Compound; Symmetry; Theory; Calculated hydrostatic band-gap deformation potential (∂E_g/∂ ln V) [eV]; Hydrostatic pressure coefficient of E_g [meV per GPa]; Calculated volume deformation potential of the minimum direct band gap [eV]
Li2SiO3; C2221; DFT (r2SCAN); -5.72; 65.9; -5.81